gas-phase silylation Mo((CH3)3CN)2Cl2 + Si2H6 → Mo((CH3)3CN)2(SiH3)Cl + SiH3Cl by ωB97X-D3(BJ) -> length of the newly formed Mo–Si bond in the first product 2.51 Å, Mayer bond order of the new Mo-Si bond in the first product 0.95, partial atomic charge (Hirshfeld) on Mo in product 1 0.59 e, new Si–Cl bond length in the second product 2.05 Å, MBO(Si–Cl) for the new bond in the second product 1.13, Hirshfeld partial charge q(Si) in the second product 0.34 e